| Compound | Space group | System | Method | Remark | Result |
|---|---|---|---|---|---|
| reaction NbBr2* + H* → NbBr* + HBr* on Si-terminated NbSi2(10-12) | - | - | rev-vdW-DF2 | this method puts whole depositions too far uphill; the surface itself rearranges | reaction energy (each species adsorbed separately) 1.75 eV |
| interstitial H in non-crystalline In2O3 | - | structure 4, 180 atoms per cell | DFT (r2SCAN) | a learned potential made the glass; not checked against measurements; the RPA puts such levels lower in energy | transition level below conduction band (+1/-1, between each charge's most stable site, counting only the hydride at -1) -1.30 eV |
| amorphous Si2N2O | - | one Ar atom, at one cell's lowest site, centred 2.65 Å from the nearest atom of the undisturbed glass, closest contact Ar to N 2.79 Å | r2SCAN+rVV10 | not checked against measurements; a learned potential made the glass; bonds of the glass change; counted from a lower form of the glass | solution energy (from the free gas, negative if bound) 0.27 eV; zero-point correction to the solution energy 0.03 eV |
| process e⁻ + Sc(OH)3 → Sc(OH)2⁻ + OH (DEA, gas phase) | - | - | CCSD(T)//ωB97X-D3(BJ) | not checked against measurements | thermochemical threshold energy at 0 K 4.75 eV |
| Ta(NH3)Cl2 adsorbed on N-terminated ε-TaN(10-11) | - | - | optB88-vdW//rev-vdW-DF2 | the same calculation in rev-vdW-DF2 missed its lab check | formation energy (against Ta(s), HCl(g), NH3(g) and H2(g)) -5.02 eV |
| sublimation 1/4 Cu4(hmds)4(s) → CuC6H18NSi2(g) | - | molecular crystal, space group P2/c, Z = 2 in the primitive cell | PBE0-D4//rev-vdW-DF2 | the same calculation in rev-vdW-DF2 missed its lab check on differences between like compounds | static sublimation energy (no vibrations) 282.9 kJ/mol; sublimation enthalpy at 298 K (estimated as the static energy minus 2RT) 277.9 kJ/mol |
| gaseous GeF4(PH3)⁺ | - | doublet, in loosely held pieces, cation of: tetrafluoro(phosphine)germanium | ωB97X-D3(BJ) | - | zero-point energy 0.973 eV |
| gaseous Ru(CO)(CNMe) | - | name: carbonyl(methyl isocyanide)ruthenium | ωB97M-V//ωB97X-D3(BJ) | a ground state's spin is unsure | electronic energy of the triplet relative to the singlet -0.08 eV |
| a fault with a vector of about [0.44 -0.38 0.5], which began as the Ni-rich antiphase boundary on (2 1 0) with displacement vector 1/2[1 -1 1] in CsCl-type NiAl | - | - | PBEsol + Landauer transport | the same calculation in r2SCAN missed its lab check on pure metals' clean boundaries; it slid to another displacement vector as it relaxed | specific resistance 0.339 fΩ m²; mean electron reflection probability 25.7 %; Landauer conductance per area 0.7581 ×10¹⁵ S/m² |
| P_S–V_S complex with both defects in the same S plane of free-standing monolayer 2H-MoS2 | - | - | r2SCAN+rVV10 | such values missed their lab check | transition level above valence band (+1/0) -0.24 eV; transition level below conduction band (+1/0) 2.01 eV; transition level relative to the vacuum level (+1/0) -6.40 eV; transition level above valence band (0/-1) 0.66 eV; transition level below conduction band (0/-1) 1.10 eV; transition level relative to the vacuum level (0/-1) -5.50 eV |
| one Sb atom filling a single Co vacancy 0.1 Å beneath the Co/Si-terminated (100) facet of CoSi | - | Sb moves off-site on relaxation | rev-vdW-DF2 | this method missed its lab check on pure metals; metastable, as the impurity lies lower away from the site; reference state: metastable, as a structure with a displaced host atom lies over 1 eV lower | segregation energy (from the like site 4.3 Å deep, negative if this site is favored) -5.13 eV |
| gaseous SiH2(CF3) | - | name: dihydrido(trifluoromethyl)silicon | ωB97M-V//ωB97X-D3(BJ) | - | adiabatic electron affinity 2.30 eV |
| CH2CHCH2 adlayer on the Al/Co-terminated CoAl(110) surface | - | lateral cell area: 0.91 nm² | RPBE//rev-vdW-DF2 | not checked against measurements; lies above a mixture of thinner and denser layers in rev-vdW-DF2 | mean formation energy per adsorbate (5.5 per nm², against CH4(g) and H2(g)) 4.05 eV |
| adsorbed Pt monomer on Ru(0001) with a complete H adlayer occupying the threefold fcc sites | - | adsorbate–surface reactions permitted | DFT-PBEsol | the same calculation in r2SCAN+rVV10 missed its lab check; it reacts with the surface, and a lower structure may well be missing; the program warned about an electronic state | binding energy against the free atom (positive if bound) 4.83 eV |
| a free-standing (110) film of 5 cation layers cut from zinc blende (F-43m) ZnO | - | indexed on a 4.5 × 4.5 × 4.5 Å cell, bare | r2SCAN+rVV10 | the same calculation in HSE06 missed its lab check; the k-mesh can miss a band edge | ionisation energy (from the bulk band edge, mean of both faces) 6.28 eV |
| monoclinic HfO2 | P21/c | interstitial F next to interstitial H, in its lowest form at each charge | hybrid DFT (HSE06) | the supercell may bias an open shell's anisotropy; not checked against measurements | change in formation energy at a hydrostatic volume change of -1.5% (charge +1, Fermi level at the valence band top) 32 meV; change in formation energy at a hydrostatic volume change of +1.5% (charge +1, Fermi level at the valence band top) -45 meV; change in formation energy at -2% biaxial strain in the (001) plane (charge +1, Fermi level at the valence band top) 103 meV; change in formation energy at +2% biaxial strain in the (001) plane (charge +1, Fermi level at the valence band top) -122 meV; change in formation energy at -1% strain under uniaxial stress along [100] (charge +1, Fermi level at the valence band top) -38 meV; change in formation energy at +1% strain under uniaxial stress along [100] (charge +1, Fermi level at the valence band top) 32 meV |
| a-Si3N4 surface bearing 4.3 NH2 groups and 4.3 NH groups per nm² | - | TiBr4 adsorbed, slab cell with a surface area of 1.16 nm² | r2SCAN+rVV10 | includes a surface proton's move; one patch of a glass that a learned potential made; the slab has a lower form | shortest distance from the molecule's Ti to the surface's N 1.83 Å; elongation of the molecule's most stretched Ti-Br bond on adsorption 11 %; net Bader charge of the adsorbed molecule -0.46 e |
| a-InZnO (In:Zn = 1:1) | - | In atom (bonded to 5 O; to 6 O without the defect; 2.58 Å from the defect) at interstitial H (charge -1; as a hydroxyl; nearest metals In at 2.6 Å, Zn at 2.6 Å, In at 2.6 Å, Zn at 2.7 Å and In at 2.9 Å) | DFT (r2SCAN) | not checked against measurements; a learned potential made the glass; it may ionize in a larger cell; metals trap two of the electrons, and in HSE06 such forms are almost never as stable as charge +1; without the cell's charged background, about 0.2 eV higher per unit of positive charge; with the core hole its sign may differ | initial-state In 1s binding-energy shift (relative to its element's mean in the defect-free film) 0.38 eV; initial-state In 1s binding-energy shift (relative to the same atom without the defect) 0.16 eV |
| monoclinic ZrO2(-111), hydroxylated (4.5 bridging OH per nm²) | - | H2O adsorbed on a full inhibitor layer of butanethiol (bound by BuSH + OH* → C4H9S* + H2O; 3.0 per nm²), 1.33 nm² periodic slab, gas held at 10 Pa | transition-state theory on rev-vdW-DF2//r2SCAN+rVV10 | r2SCAN+rVV10 missed its lab check on layers' densities and losses | log10 of the equilibrium fractional coverage by the intact molecule, ignoring reactions (250 °C) -4.9 |
| the gas-phase dissociative ionization e⁻ + AuF2 → AuF⁺ + F + 2 e⁻ | - | - | B2GP-PLYP-D3(BJ)//ωB97X-D3(BJ) | not checked against measurements; an electronic state is unsure | thermochemical threshold energy at 0 K 13.92 eV |
| clean (110) surface of tungsten | - | reaction [C4H4S]* + Mo(CO)6 → [C4H4S]Mo(CO)5* + CO at a full inhibitor layer of thiophene (bound by thiophene → C4H4S*; 2.7 per nm²), 1.48 nm² periodic slab, gas held at 10 Pa | transition-state theory on optB88-vdW//r2SCAN+rVV10 | not checked against measurements; other bonds change too; with estimated vibrations | Arrhenius activation energy of desorption of the gaseous product (250 °C) 2.55 eV; log10 of the rate constant of desorption of the gaseous product in s⁻¹ (250 °C) -6.6 |
| model of the nitrided Si(001)–SiO2 interface | - | added Se atom (bonded to 2 Si at 2.22 Å with an angle of 105°; 2.1 Å into the amorphous SiO2 from the interface) at an N dangling bond (backed by two Si) with Se in place of the N (charge 0; 2.1 Å into the amorphous SiO2 from the interface) in a stack | hybrid DFT (HSE06) | one small model of the interface | intrinsic-atomic-orbital (IAO) charge of Se (ground state) -0.36 e |
| [ZnCl3(OH)]²⁻(aq) | - | T-4 geometry, singlet spin state | B3LYP-D4/C-PCM with no outer waters | - | highest harmonic wavenumber 3806 cm-1 |
| a-InGaO (In:Ga = 1:5) | - | O atom (bonded to 1 In and 2 Ga at 1.87 to 2.12 Å), melt-quench model no. 1, without defects | HSE06 on r2SCAN geometries | such values missed their lab check; a learned potential made the glass | quadrupole coupling C_Q of ¹⁷O 6.09 MHz |
| a-GaZnO (Ga:Zn = 5:1) | - | O atom (bonded to 2 Ga and 1 Zn; 3.50 Å from the defect) at an O vacancy (charge 0; the missing O was bonded to 2 Ga and 1 Zn; nearest metals Ga at 1.6 Å, Ga at 1.8 Å, Zn at 2.5 Å, Ga at 3.0 Å and Ga at 3.3 Å) | DFT (r2SCAN) | such values missed their lab check; a learned potential made the glass | quadrupole coupling C_Q of ¹⁷O 5.25 MHz; field-gradient asymmetry η 0.39 |
| cubic aluminum monophosphide (AlP) | No. 216 | Tl_Al at the (111) intrinsic stacking fault, q = 0 | r2SCAN (VASP) | - | Bader charge of Tl (on the site nearest the fault plane) 0.5 e; shortest Tl-P distance (on the site nearest the fault plane) 2.554 Å; displacement of Tl off its site (on the site nearest the fault plane) 0.03 Å; Bader charge of Tl (far from the fault) 0.5 e; shortest Tl-P distance (far from the fault) 2.556 Å; displacement of Tl off its site (far from the fault) 0.00 Å |
| the gas-phase ion-pair formation e⁻ + CoCp(PH3) → Co(PH3)⁺ + Cp⁻ + e⁻ | - | - | ωB97M-V//ωB97X-D3(BJ) | not checked against measurements | thermochemical threshold energy at 0 K 7.80 eV |
| reaction Ti(CH3CH(CH3)O)* + H* → Ti* + CH3CH(CH3)OH* on Si-terminated C54-TiSi2(111) | - | - | rev-vdW-DF2 | this method missed its lab check; the saddle is only one stage's, and another may be higher; DFT didn't follow the whole path | activation barrier from the separately adsorbed reactants 1.87 eV |
| alpha-quartz silicon(IV) oxide | No. 154 | defect pair of N replacing O and F at an interstitial site, charge +1, spin 1/2, about C1 symmetry, nucleus: Si with 3 O at 1.58 Å and 1 N at 1.84 Å, 1.84 Å from the atom with the most spin | r2SCAN on HSE06 geometries | the isotropic part lacks core polarization | isotropic ²⁹Si hyperfine coupling a 27.1 MHz; axial ²⁹Si hyperfine coupling b (A∥ = a + 2b) 0.41 MHz |
| clean (111) surface of copper | - | reaction Hf(OiPr)4 → C12H27HfO4* + H* (by C-H scission; Hf(OiPr)4 = tetraisopropoxohafnium) at a full inhibitor layer of butanethiol (bound by BuSH → C4H9S* + ½ H2; 6.1 per nm²), less one molecule per cell,, slab cell with a surface area of 1.48 nm² | r2SCAN+rVV10 | not checked against measurements; a surface atom is drawn up, over an unknown barrier | reaction energy (from the separated reactants to the adsorbed products) 0.74 eV |
| GeH2Cl⁺ formation from gaseous GeH2Cl2⁺ by neutral loss of Cl | - | - | ωB97M-V//ωB97X-D3(BJ) | not checked against measurements | dissociation energy at 0 K 1.11 eV |
| diamond (carbon) | - | Cu on a lattice site, charge -2, spin 1/2, about Cs symmetry, nucleus: Cu with 6 C at 1.78 to 2.49 Å, part of the defect and with the most spin | r2SCAN on HSE06 geometries | transition-metal guests' couplings missed their lab check; the orbital term is left out, and may be large | axial ⁶³Cu hyperfine coupling b (A∥ = a + 2b) 185 MHz |